{"compound": "S on the Sc sublattice at the Σ5 (210)[001] symmetric tilt GB of Cu3Au-type Al3Sc", "system": "area per solute atom of 1.12 nm²", "method": "RPBE", "remark": "not checked against measurements; the solute relaxes over 1 Å off that site", "lowest segregation energy, referenced to a substitutional site in bulk Al3Sc (negative values favour segregation) [eV]": -1.16}